Relaxed structures from a DFT study of the reaction O-AlEt2* + H2 → O-AlHEt* + C2H6 (co-reactant's ligand exchange; following O-H* + AlEt3 → O-AlEt2* + C2H6; the grafted Al is bonded to one O and one OH of the surface) on α-cristobalite SiO2(101) with 4.9 single silanols per nm²

They can include metastable forms, forms that only their symmetry keeps from distorting, and reference structures, such as a clean host or a free molecule. Many lattices were held, and may come from another functional. Learned potentials proposed many of the starting structures, and made any amorphous part.

A slab (1 Al, 2 C, 21 H, 64 O and 32 Si atoms), relaxed in r2SCAN+rVV10 with the first 40 atoms held:
120
Lattice="12.8567 0 0 -2.0524 12.6918 0 0 0 25" pbc="T T F"
H 7.08 2.814 6
H 3.353 5.987 6
H -0.375 9.16 6
H 8.755 12.333 6
H 1.73 0.184 6.474
H 10.859 3.357 6.474
H 7.132 6.53 6.474
H 3.405 9.703 6.474
O 5.86 1.102 7.332
O 2.133 4.275 7.332
O 11.262 7.448 7.332
O 7.535 10.621 7.332
Si 6.589 2.542 7.355
Si 2.862 5.715 7.355
Si -0.866 8.888 7.355
Si 8.264 12.061 7.355
Si 2.254 0.295 7.843
O 9.267 0.518 7.774
Si 11.383 3.467 7.843
O 5.539 3.691 7.774
Si 7.656 6.64 7.843
O 1.812 6.864 7.774
Si 3.929 9.813 7.843
O 10.941 10.037 7.774
O 0 2.816 7.898
O 9.129 5.989 7.898
O 5.402 9.162 7.898
O 1.675 12.335 7.898
Si 5.232 0.017 8.345
O 2.383 1.84 8.29
Si 1.505 3.19 8.345
O 11.512 5.013 8.29
Si 10.634 6.363 8.345
O 7.785 8.186 8.29
Si 6.907 9.536 8.345
O 4.058 11.358 8.29
O 7.806 2.577 8.414
O 4.078 5.75 8.414
O 0.351 8.923 8.414
O 9.481 12.096 8.414
Si 9.106 1.719 8.856
O 10.408 2.674 8.867
Si 5.379 4.894 8.853
O 6.682 5.85 8.864
Si 1.651 8.064 8.853
O 2.954 9.021 8.865
Si 10.781 11.236 8.855
O -0.776 12.196 8.864
O 5.228 0.678 9.817
O 1.518 3.824 9.828
O 10.652 7.005 9.823
O 6.933 10.193 9.817
O 1.465 7.463 10.34
O 10.591 10.651 10.349
O 8.913 1.145 10.361
O 5.193 4.34 10.36
Si 4.521 0.447 11.247
O 9.199 5.338 11.239
O 5.461 8.515 11.196
Si 6.255 9.924 11.247
O 1.686 11.728 11.215
O 0.036 2.187 11.255
Si 0.836 3.598 11.269
Si 9.975 6.762 11.262
O 3.546 1.676 11.61
O -0.172 4.822 11.585
O 8.947 7.967 11.588
O 5.217 11.123 11.585
Si 9.383 1.356 11.9
Si 5.652 4.56 11.899
Si 1.924 7.721 11.874
Si 11.067 10.865 11.887
O -0.324 10.258 12.149
O 10.848 0.752 12.17
O 7.121 3.948 12.158
O 3.397 7.115 12.151
O 2.052 9.293 12.183
O -1.688 12.438 12.241
O 9.474 2.917 12.289
O 5.776 6.127 12.283
O 5.721 0.463 12.352
Si 12.404 1.127 12.39
O 1.982 3.623 12.41
Si 8.671 4.315 12.39
O 11.129 6.797 12.395
Si 4.942 7.504 12.364
O 7.401 9.957 12.386
Si 1.226 10.675 12.386
Si -0.397 5.941 12.739
Si 8.728 9.091 12.738
Si 4.977 12.29 12.664
O 8.319 0.542 12.835
Si 3.32 2.787 12.779
O 4.591 3.788 12.839
O 0.869 6.944 12.826
O 9.996 10.086 12.826
O 8.916 5.011 13.844
O 5.192 8.263 13.794
O 1.568 11.324 13.792
O -0.205 1.787 13.857
O 4.539 11.509 14.094
H 0.7 1.727 14.198
O 2.989 2.107 14.207
H 9.825 4.967 14.177
O -0.75 5.219 14.157
H 6.09 8.179 14.151
O 8.361 8.371 14.153
H 4.912 10.618 14.22
H 8.745 7.503 14.327
H -0.304 4.391 14.365
H 3.651 1.526 14.634
H 2.903 8.492 15.045
Al 2.772 11.651 15.003
H 4.804 0.531 15.342
H 1.31 8.984 15.604
C 2.359 8.895 15.905
C 2.931 10.25 16.357
H 2.408 8.138 16.695
H 3.975 10.124 16.679
H 2.408 10.58 17.266

A slab (1 Al, 2 C, 21 H, 64 O and 32 Si atoms), relaxed in r2SCAN+rVV10 with the first 40 atoms held:
120
Lattice="12.8567 0 0 -2.0524 12.6918 0 0 0 25" pbc="T T F"
H 7.08 2.814 6
H 3.353 5.987 6
H -0.375 9.16 6
H 8.755 12.333 6
H 1.73 0.184 6.474
H 10.859 3.357 6.474
H 7.132 6.53 6.474
H 3.405 9.703 6.474
O 5.86 1.102 7.332
O 2.133 4.275 7.332
O 11.262 7.448 7.332
O 7.535 10.621 7.332
Si 6.589 2.542 7.355
Si 2.862 5.715 7.355
Si -0.866 8.888 7.355
Si 8.264 12.061 7.355
Si 2.254 0.295 7.843
O 9.267 0.518 7.774
Si 11.383 3.467 7.843
O 5.539 3.691 7.774
Si 7.656 6.64 7.843
O 1.812 6.864 7.774
Si 3.929 9.813 7.843
O 10.941 10.037 7.774
O 0 2.816 7.898
O 9.129 5.989 7.898
O 5.402 9.162 7.898
O 1.675 12.335 7.898
Si 5.232 0.017 8.345
O 2.383 1.84 8.29
Si 1.505 3.19 8.345
O 11.512 5.013 8.29
Si 10.634 6.363 8.345
O 7.785 8.186 8.29
Si 6.907 9.536 8.345
O 4.058 11.358 8.29
O 7.806 2.577 8.414
O 4.078 5.75 8.414
O 0.351 8.923 8.414
O 9.481 12.096 8.414
Si 9.105 1.719 8.855
O 10.408 2.674 8.867
Si 5.379 4.895 8.854
O 6.682 5.85 8.864
Si 1.65 8.064 8.852
O 2.954 9.02 8.865
Si 10.782 11.237 8.856
O -0.776 12.196 8.864
O 5.226 0.674 9.819
O 1.522 3.826 9.827
O 10.652 7.006 9.823
O 6.935 10.189 9.819
O 1.454 7.46 10.336
O 8.912 1.147 10.361
O 5.194 4.345 10.362
O 10.598 10.654 10.352
O 0.044 2.181 11.246
O 9.198 5.339 11.237
O 5.459 8.515 11.201
Si 6.257 9.921 11.249
O 1.693 11.724 11.234
Si 4.525 0.445 11.252
Si 0.838 3.595 11.266
Si 9.975 6.763 11.261
O 3.55 1.675 11.612
O -0.177 4.814 11.581
O 8.948 7.967 11.588
O 5.222 11.124 11.585
Si 9.386 1.36 11.898
Si 5.652 4.563 11.902
Si 1.918 7.71 11.869
Si 11.07 10.866 11.892
O 3.393 7.101 12.129
O 10.852 0.755 12.164
O 7.122 3.952 12.161
O 2.049 9.28 12.186
O -0.321 10.261 12.16
O -1.687 12.438 12.25
O 9.475 2.92 12.289
O 5.775 6.13 12.293
O 5.728 0.465 12.353
Si 12.407 1.129 12.387
O 1.983 3.623 12.407
Si 8.672 4.318 12.39
O 11.13 6.794 12.393
Si 4.931 7.502 12.363
O 7.401 9.953 12.39
Si 1.232 10.666 12.4
Si -0.4 5.931 12.737
Si 8.729 9.088 12.741
Si 4.985 12.291 12.662
O 8.325 0.544 12.836
Si 3.32 2.787 12.78
O 4.591 3.79 12.84
O 0.868 6.931 12.825
O 9.997 10.086 12.826
O -0.207 1.803 13.849
O 8.919 5.016 13.842
O 5.154 8.266 13.796
O 1.584 11.294 13.813
O 4.553 11.512 14.095
H 0.695 1.739 14.197
O 2.986 2.108 14.207
H 9.828 4.973 14.175
O -0.754 5.204 14.151
H 6.04 8.172 14.175
O 8.37 8.367 14.156
H 4.907 10.61 14.208
H -0.333 4.358 14.341
H 8.744 7.493 14.321
H 3.649 1.525 14.633
Al 2.799 11.666 15.003
H 4.799 0.552 15.313
H 3.358 9.387 15.952
C 3.025 10.333 16.406
H 0.92 9.748 16.557
H 3.833 10.626 17.089
C 1.737 10.079 17.207
H 1.393 10.987 17.714
H 1.866 9.313 17.978

A slab (1 Al, 2 C, 21 H, 64 O and 32 Si atoms), relaxed in r2SCAN+rVV10 with the first 40 atoms held:
120
Lattice="12.8567 0 0 -2.0524 12.6918 0 0 0 25" pbc="T T F"
H 7.08 2.814 6
H 3.353 5.987 6
H -0.375 9.16 6
H 8.755 12.333 6
H 1.73 0.184 6.474
H 10.859 3.357 6.474
H 7.132 6.53 6.474
H 3.405 9.703 6.474
O 5.86 1.102 7.332
O 2.133 4.275 7.332
O 11.262 7.448 7.332
O 7.535 10.621 7.332
Si 6.589 2.542 7.355
Si 2.862 5.715 7.355
Si -0.866 8.888 7.355
Si 8.264 12.061 7.355
Si 2.254 0.295 7.843
O 9.267 0.518 7.774
Si 11.383 3.467 7.843
O 5.539 3.691 7.774
Si 7.656 6.64 7.843
O 1.812 6.864 7.774
Si 3.929 9.813 7.843
O 10.941 10.037 7.774
O 0 2.816 7.898
O 9.129 5.989 7.898
O 5.402 9.162 7.898
O 1.675 12.335 7.898
Si 5.232 0.017 8.345
O 2.383 1.84 8.29
Si 1.505 3.19 8.345
O 11.512 5.013 8.29
Si 10.634 6.363 8.345
O 7.785 8.186 8.29
Si 6.907 9.536 8.345
O 4.058 11.358 8.29
O 7.806 2.577 8.414
O 4.078 5.75 8.414
O 0.351 8.923 8.414
O 9.481 12.096 8.414
Si 9.105 1.719 8.856
O 10.408 2.674 8.867
Si 5.379 4.894 8.853
O 6.681 5.85 8.864
Si 1.65 8.064 8.851
O 2.954 9.02 8.865
Si 10.783 11.236 8.857
O -0.775 12.197 8.864
O 5.22 0.671 9.82
O 1.519 3.833 9.822
O 10.653 7.004 9.824
O 6.929 10.198 9.817
O 1.452 7.46 10.335
O 8.913 1.146 10.362
O 5.194 4.335 10.357
O 10.61 10.654 10.355
O 0.049 2.181 11.242
O 9.203 5.335 11.24
O 5.463 8.511 11.18
Si 6.256 9.92 11.248
Si 4.527 0.449 11.259
Si 0.834 3.6 11.259
Si 9.979 6.76 11.263
O 1.697 11.728 11.259
O 3.553 1.68 11.618
O -0.186 4.814 11.574
O 8.952 7.965 11.589
O 5.217 11.113 11.606
Si 9.39 1.356 11.9
Si 5.656 4.558 11.895
Si 1.922 7.706 11.866
Si 11.078 10.868 11.897
O 3.399 7.096 12.117
O 10.857 0.756 12.164
O 7.124 3.944 12.157
O 2.052 9.275 12.188
O -0.314 10.266 12.181
O 5.739 0.472 12.349
O 9.478 2.916 12.293
O 5.786 6.126 12.272
Si 4.939 7.497 12.342
O -1.682 12.441 12.252
Si 12.413 1.132 12.386
O 1.984 3.642 12.394
Si 8.673 4.314 12.391
O 11.134 6.796 12.395
O 7.404 9.949 12.384
Si 1.242 10.662 12.419
Si -0.398 5.928 12.736
Si 8.733 9.088 12.74
Si 4.986 12.291 12.673
O 8.333 0.536 12.839
Si 3.314 2.802 12.776
O 4.591 3.796 12.839
O 0.875 6.923 12.823
O 10 10.087 12.826
O -0.199 1.813 13.845
O 8.914 5.013 13.844
O 5.167 8.257 13.772
O 1.608 11.268 13.84
O -0.749 5.198 14.149
O 4.543 11.536 14.119
H 0.708 1.76 14.186
O 2.961 2.134 14.204
H 9.823 4.97 14.178
H 6.052 8.169 14.157
O 8.373 8.369 14.157
H -0.338 4.343 14.328
H 8.744 7.494 14.322
H 4.905 10.642 14.261
H 3.639 1.562 14.628
Al 2.788 11.764 15.018
H 4.808 0.671 15.179
H 3.869 8.83 15.864
H 5.044 9.976 16.512
C 2.967 10.677 16.631
C 4.032 9.572 16.65
H 1.984 10.229 16.83
H 3.14 11.36 17.474
H 4.051 9.029 17.602

A slab (1 Al, 2 C, 21 H, 64 O and 32 Si atoms), relaxed in r2SCAN+rVV10 with the first 40 atoms held:
120
Lattice="12.8567 0 0 -2.0524 12.6918 0 0 0 25" pbc="T T F"
H 7.08 2.814 6
H 3.353 5.987 6
H -0.375 9.16 6
H 8.755 12.333 6
H 1.73 0.184 6.474
H 10.859 3.357 6.474
H 7.132 6.53 6.474
H 3.405 9.703 6.474
O 5.86 1.102 7.332
O 2.133 4.275 7.332
O 11.262 7.448 7.332
O 7.535 10.621 7.332
Si 6.589 2.542 7.355
Si 2.862 5.715 7.355
Si -0.866 8.888 7.355
Si 8.264 12.061 7.355
Si 2.254 0.294 7.843
O 9.266 0.518 7.774
Si 11.383 3.467 7.843
O 5.539 3.691 7.774
Si 7.656 6.64 7.843
O 1.812 6.864 7.774
Si 3.929 9.813 7.843
O 10.942 10.037 7.774
O 0 2.816 7.898
O 9.129 5.989 7.898
O 5.402 9.162 7.898
O 1.675 12.335 7.898
Si 5.232 0.017 8.345
O 2.383 1.84 8.29
Si 1.505 3.19 8.345
O 11.512 5.013 8.29
Si 10.634 6.363 8.345
O 7.785 8.186 8.29
Si 6.907 9.536 8.345
O 4.058 11.358 8.29
O 7.806 2.577 8.414
O 4.078 5.75 8.414
O 0.351 8.923 8.414
O 9.48 12.096 8.414
Si 9.106 1.718 8.856
O 10.408 2.674 8.868
Si 5.379 4.895 8.854
O 6.682 5.85 8.865
Si 1.651 8.064 8.853
O 2.954 9.021 8.865
Si 10.781 11.237 8.855
O -0.776 12.197 8.865
O 5.229 0.679 9.817
O 1.518 3.824 9.829
O 10.649 7.005 9.824
O 6.933 10.195 9.817
O 1.466 7.465 10.341
O 10.595 10.649 10.348
O 8.915 1.141 10.359
O 5.195 4.34 10.36
Si 4.521 0.455 11.248
O 9.191 5.35 11.25
O 5.457 8.523 11.199
Si 6.253 9.93 11.246
O 1.681 11.738 11.221
O 0.026 2.202 11.262
Si 0.834 3.608 11.271
Si 9.972 6.771 11.265
O 3.55 1.688 11.605
O -0.166 4.839 11.584
O 8.95 7.982 11.588
O 5.216 11.131 11.583
Si 9.385 1.358 11.897
Si 5.653 4.565 11.899
Si 1.925 7.729 11.874
Si 11.07 10.873 11.884
O 10.848 0.752 12.175
O 7.12 3.951 12.166
O 3.396 7.12 12.155
O 2.055 9.302 12.178
O -0.323 10.264 12.156
O -1.683 12.447 12.224
O 9.476 2.92 12.277
O 5.777 6.133 12.279
O 5.719 0.469 12.353
Si 12.404 1.131 12.392
O 1.98 3.629 12.412
Si 8.671 4.316 12.395
O 11.127 6.806 12.397
Si 4.941 7.508 12.366
O 7.398 9.966 12.386
Si 1.227 10.681 12.39
Si -0.396 5.955 12.74
Si 8.728 9.105 12.737
Si 4.978 12.297 12.662
O 8.318 0.55 12.835
Si 3.32 2.795 12.778
O 4.589 3.799 12.84
O 0.867 6.96 12.829
O 9.996 10.102 12.826
O 5.191 8.261 13.798
O 1.574 11.322 13.799
O -0.203 1.775 13.865
O 8.92 4.995 13.854
O 4.542 11.52 14.095
H 0.706 1.723 14.197
O 2.992 2.108 14.204
H 9.832 4.956 14.18
O -0.749 5.236 14.158
H 6.09 8.178 14.153
O 8.36 8.392 14.155
H 4.918 10.632 14.229
H -0.273 4.432 14.392
H 8.78 7.549 14.36
H 3.658 1.529 14.629
Al 2.778 11.667 15.005
H 2.857 8.514 15.084
H 4.801 0.551 15.331
H 1.292 9.032 15.693
C 2.349 8.932 15.959
C 2.953 10.284 16.376
H 4.005 10.147 16.668
H 2.416 8.182 16.754
H 2.463 10.634 17.294

A slab (1 Al, 2 C, 21 H, 64 O and 32 Si atoms), relaxed in r2SCAN+rVV10 with the first 40 atoms held:
120
Lattice="12.8567 0 0 -2.0524 12.6918 0 0 0 25" pbc="T T F"
H 7.08 2.814 6
H 3.353 5.987 6
H -0.375 9.16 6
H 8.755 12.333 6
H 1.73 0.184 6.474
H 10.859 3.357 6.474
H 7.132 6.53 6.474
H 3.405 9.703 6.474
O 5.86 1.102 7.332
O 2.133 4.275 7.332
O 11.262 7.448 7.332
O 7.535 10.621 7.332
Si 6.589 2.542 7.355
Si 2.862 5.715 7.355
Si -0.866 8.888 7.355
Si 8.264 12.061 7.355
Si 2.254 0.294 7.843
O 9.266 0.518 7.774
Si 11.383 3.467 7.843
O 5.539 3.691 7.774
Si 7.656 6.64 7.843
O 1.812 6.864 7.774
Si 3.929 9.813 7.843
O 10.942 10.037 7.774
O 0 2.816 7.898
O 9.129 5.989 7.898
O 5.402 9.162 7.898
O 1.675 12.335 7.898
Si 5.232 0.017 8.345
O 2.383 1.84 8.29
Si 1.505 3.19 8.345
O 11.512 5.013 8.29
Si 10.634 6.363 8.345
O 7.785 8.186 8.29
Si 6.907 9.536 8.345
O 4.058 11.358 8.29
O 7.806 2.577 8.414
O 4.078 5.75 8.414
O 0.351 8.923 8.414
O 9.48 12.096 8.414
Si 9.106 1.718 8.857
O 10.408 2.674 8.869
Si 5.379 4.895 8.856
O 6.683 5.848 8.866
Si 1.65 8.064 8.853
O 2.954 9.019 8.865
Si 10.783 11.237 8.858
O -0.776 12.199 8.864
O 5.22 0.666 9.825
O 1.51 3.838 9.819
O 10.643 7 9.827
O 6.958 10.185 9.816
O 1.452 7.47 10.34
O 8.907 1.148 10.362
O 5.192 4.354 10.37
O 10.607 10.659 10.357
O 0.03 2.19 11.24
O 5.454 8.512 11.176
Si 6.253 9.919 11.231
O 1.673 11.727 11.244
Si 4.522 0.438 11.264
Si 0.816 3.609 11.252
O 9.186 5.341 11.254
Si 9.963 6.766 11.266
O 5.217 11.13 11.525
O 3.555 1.675 11.627
O -0.202 4.822 11.572
O 8.939 7.974 11.59
Si 9.368 1.351 11.904
Si 5.641 4.575 11.913
Si 1.907 7.72 11.877
Si 11.063 10.88 11.901
O 3.384 7.116 12.14
O 10.839 0.762 12.174
O 7.106 3.964 12.188
O 2.03 9.287 12.207
O -0.333 10.279 12.202
O 9.448 2.911 12.301
O 5.759 6.141 12.308
O -1.699 12.453 12.254
O 5.722 0.439 12.369
Si 12.393 1.143 12.387
O 1.972 3.649 12.38
Si 8.661 4.318 12.407
O 11.116 6.803 12.401
Si 4.924 7.52 12.355
O 7.379 9.953 12.39
Si 1.224 10.68 12.427
Si -0.415 5.935 12.736
Si 8.715 9.098 12.74
Si 4.98 12.252 12.651
O 8.312 0.519 12.834
Si 3.298 2.808 12.764
O 4.577 3.796 12.849
O 0.858 6.928 12.825
O 9.977 10.103 12.824
O -0.215 1.828 13.844
O 5.16 8.315 13.769
O 1.605 11.325 13.828
O 8.922 5.007 13.86
O 4.581 11.39 14.039
O -0.767 5.199 14.147
H 4.907 10.468 14.075
H 0.695 1.782 14.176
O 2.899 2.153 14.193
H 9.838 4.974 14.176
H 6.039 8.206 14.162
O 8.36 8.377 14.157
H -0.354 4.345 14.323
H 8.745 7.509 14.327
H 3.542 1.622 14.682
Al 2.861 11.479 15.034
H 5.373 1.333 15.12
C 5.12 0.559 15.864
H 3.078 10.178 15.917
H 4.202 0.896 16.369
H 7.203 0.215 16.455
C 6.254 0.523 16.907
H 6.422 1.497 17.376
H 3.983 12.498 17.704
